DFT results

crystal & symmetry & system & theory & result \\
\hline
MoPt$_3$Ni$_3$ & P6$_3$/m & (0001) surface plane, 4.3 Å film & DFT (PBEsol) & near-Fermi-level density of states (DOS, window half-width ≈ 0.2 eV) 1.250 states/eV per atom \\
ZrNiSi & I4/mmm & - & BEEF-vdW & near-Fermi-level density of states (DOS, window half-width ≈ 0.2 eV) 0.682 states/eV per atom \\
MnCo$_4$Ge$_6$ & I-42m & (001) surface plane, 4.3 Å film & PBEsol+SOC & near-Fermi-level density of states (DOS, window half-width ≈ 0.2 eV) 0.822 states/eV per atom; largest local magnetic moment (spin contribution) 3.979 μB; highest atom-resolved orbital moment m$_L$ in absolute value 0.035 μB \\
La$_4$BBrCl$_4$ & C2/m & (100) surface plane, 8.6 Å film & PBEsol+D3(BJ) & near-Fermi-level density of states (DOS, window half-width ≈ 0.2 eV) 0.470 states/eV per atom \\